* rutile stannic oxide, C_{O}, charge -1, spin 1/2, about C2v symmetry, nucleus: Sn with 6 O at 1.99 to 2.08 Å, 4.72 Å from the atom with the most spin: r2SCAN on HSE06 geometries (remark: the isotropic part lacks core polarization) isotropic ¹¹⁹Sn hyperfine coupling a 52.8 MHz, axial ¹¹⁹Sn hyperfine coupling b (A∥ = a + 2b) 0.88 MHz